When the (110) surface of BaScAuTe3 [Cmcm] (8.3 Å film) is calculated with DFT (LDA), the electron affinity χ is 3.68 eV. We ran PBEsol+D3 on the (100) Zn₅S₄Te surface [I4̄, tetragonal] (17.4 Å film) and found that its electron affinity χ is 3.86 eV. When the (010) In₃Al₂P₅ surface [Cm, monoclinic] (6.1 Å film) is calculated with DFT (r2SCAN), the electron affinity χ is 4.68 eV. When the (100) GaAl₂N₃ surface [I4̄m2, tetragonal] (9.4 Å film) is calculated with r2SCAN+D3(BJ), the electron affinity χ is 3.10 eV. When the (001) surface of InNbO4 [P2/c] (7.7 Å film) is calculated with optB86b-vdW, the electron affinity χ is 4.10 eV. When the (010) Sr₂HgAsSb surface [Cmc2₁, orthorhombic] (16.7 Å film) is calculated with HSEsol, the electron affinity χ is 2.19 eV. When the (010) RbVO₃ surface [Pbcm, orthorhombic] (5.7 Å film) is calculated with BLYP, the electron affinity χ is 2.71 eV. We ran hybrid DFT (HSE06) on the (101̄0) MgPb₃S₂Se₂ surface [R3̄m, rhombohedral] (4.7 Å film) and found that its electron affinity χ is 2.97 eV. We ran r2SCAN+rVV10 on the (001) CsVSe₂ surface [C2/c, monoclinic] (5.3 Å film) and found that its electron affinity χ is 3.59 eV. When an atomically thin sheet of BiAsSe₃ is calculated with SCAN+rVV10 (remark: doubtful), the electron affinity χ is 5.02 eV. When the (112̄0) MgCd₂HgTe₄ surface [R3m, rhombohedral] (9.2 Å film) is calculated with DFT-PBEsol, the electron affinity χ is 3.95 eV. When the (100) MgC₂ surface [P4₂/mnm, tetragonal] (15.7 Å film) is calculated with r2SCAN+rVV10, the electron affinity χ is 4.26 eV.